TASK run on indium interstitial near the heterointerface of an amorphous Al2O3 film on amorphous InGaZn4O7, 0.7 Å from interface 2 in a-InGaZn4O7, bonded to 5 O for q = +3 and to 5 O for q = +1 (remark: one site in one model; the glass itself may hold the carrier; includes a wider rearrangement of the stack; the defect moves or rebonds away from this site; not converged with the cell's size; the same calculation in HSE06 missed its lab check) finished: Fermi level above the amorphous InGaZn4O7 VBM at which charge states +3 and +1 have equal formation energy = 2.15 eV